Task: estimate the GGA-PBEsol result for V3As2 (P4/m) (-4.5% biaxial strain in the (110) plane).
Answer: net spin moment 0.10 μB/atom